{"formula": "m-HfO₂", "case": "Ni_Hf center, charge 0, spin 1, about C1 symmetry, nucleus: Hf with 7 O at 2.03 to 2.21 Å, 4.11 Å from the atom with the most spin", "xc": "HSE06 hybrid DFT", "remark": "hardly checked against measurements for such a metal; the ground state is unsure; the isotropic part lacks core polarization", "principal ¹⁷⁷Hf hyperfine value (smallest in size) [MHz]": -7.62, "principal ¹⁷⁷Hf hyperfine value (middle in size) [MHz]": -7.96, "principal ¹⁷⁷Hf hyperfine value (largest in size) [MHz]": -8.55}
{"formula": "dissociation of adsorbed CH₃CHO into adsorbed CH₃CO and H on Ir(111)", "xc": "harmonic transition-state theory on r²SCAN+rVV10//rev-vdW-DF2", "remark": "the same calculation in rev-vdW-DF2 missed its lab check on barriers; the saddle is mainly another motion than the bond's breaking", "log10 of the forward rate constant in s⁻¹ (200 °C)": 11.2, "log10 of the forward rate constant in s⁻¹ (300 °C)": 11.5, "log10 of the forward rate constant in s⁻¹ (400 °C)": 11.7, "log10 of the backward rate constant in s⁻¹ (300 °C, per site at unit coverages)": 1.3, "log10 of the reaction probability per collision from the gas (300 °C)": 0.0}
{"formula": "interstitial O in amorphous InGaZnO4", "case": "at a site where it rests at charge 0 as a peroxide ion, with O bonded to Ga at 1.84 Å, In at 2.18 Å, and O bonded to Zn at 1.98 Å, Zn at 2.02 Å", "xc": "HISS", "remark": "a learned potential made the glass; not checked against measurements, and a related check on crystals missed; one site in one model", "transition level below conduction band (0/-2) [eV]": 1.34, "transition level above valence band (0/-2) [eV]": 2.21}
{"formula": "EtCp adsorbed on Al/Ni-terminated NiAl(110)", "xc": "rev-vdW-DF2", "shortest bond from adsorbate C to surface Al [Å]": 2.16, "shortest bond from adsorbate C to surface Ni [Å]": 2.15, "longest C-C bond length within the adsorbate [Å]": 1.53}
{"formula": "gaseous Pt(dmae)2", "case": "dmae: 2-dimethylaminoethoxo", "xc": "PBE0-D3(BJ)", "dipole moment [D]": 0.43, "HOMO energy [eV]": -4.73, "calculated HOMO-LUMO gap [eV]": 4.54, "zero-point energy [kJ/mol]": 767.0, "standard entropy at 298 K [J/(mol K)]": 495, "harmonic wavenumber of the strongest infrared band [cm-1]": 3029}
{"formula": "F on O's site in amorphous In-Zn oxide (In:Zn = 1:2)", "xc": "DD-PBE0", "remark": "a learned potential made the glass; not checked against measurements; some sites trap no further electrons; some of its traps are shallow in r2SCAN, and may ionise in a larger cell", "standard deviation over sites of the transition level (+1/-1) [eV]": 0.41}
{"formula": "Al₂O₃ (amorphous, 7.2 surface OH per nm²)", "case": "surface O atom (bonded to H and 2 Al; accepting an H bond from O, donating an H bond to Cl; 2.5 Å below the adsorbate-free surface's top heavy atom) beside intact adsorbed TaCl5, 0.90 nm⁻² coverage", "xc": "r²SCAN+rVV10", "remark": "one small patch, and a learned potential made the glass; the surface is metastable, as it has a lower form; a bond of the surface opens", "bond length O-H [Å]": 1.00, "shortest bond length O-Al [Å]": 1.80, "longest bond length O-Al [Å]": 1.82, "hydrogen-bond length from H to its acceptor (donated to Cl) [Å]": 1.96, "hydrogen-bond length from H to its acceptor (accepted from O) [Å]": 1.87}
{"formula": "Mo atom occupying an Ru site in amorphous Ru₄₆W₂₈N₂₆", "case": "mean value over the sites sampled", "xc": "PBEsol on r²SCAN geometries", "remark": "not checked against measurements; a learned potential made the glass; only 2 sites gave a value", "substitution energy (against bulk Mo and bulk Ru) [eV]": -0.58}
{"formula": "imidazole adsorbed on amorphous SiO2 with 4.1 OH per nm²", "case": "molecularly adsorbed at 0.69 per nm²", "xc": "r²SCAN+rVV10", "remark": "one small patch, and a learned potential made the glass; the surface is metastable, as it has a lower form", "deformation energy of the surface [eV]": 0.24, "deformation energy of the adsorbate [eV]": 0.01, "interaction energy of the deformed adsorbate and surface [eV]": -1.54, "nonlocal dispersion term of the adsorption energy [eV]": -0.29}
{"formula": "initially bare W(110), after adsorbing 10.6 O per nm²", "case": "reaction O(g) → O(surface), 0.85 nm² cell", "xc": "RPBE//r²SCAN+rVV10", "remark": "r2SCAN+rVV10 missed its lab check", "mean reaction energy (from zero up to this coverage) [eV]": -6.58}
{"formula": "gaseous NFBr2⁻", "case": "doublet, much stretched, anion of: dibromofluoroamine", "xc": "ωB97X-D3(BJ)", "lowest Hirshfeld spin population on one Br atom": 0.05, "highest Hirshfeld spin population on one Br atom": 0.19}
{"formula": "surface reaction AlH₃Cl* → AlH₃* + Cl* on the Al-terminated γ-TiAl(110) surface", "xc": "harmonic transition-state theory on r²SCAN+rVV10//rev-vdW-DF2", "remark": "the same calculation in rev-vdW-DF2 missed its lab check on barriers; the saddle has no imaginary mode on a rigid slab; the slab's lower magnetic state isn't used", "log10 of the backward rate constant in s⁻¹ (300 °C, per site at unit coverages)": 10.3}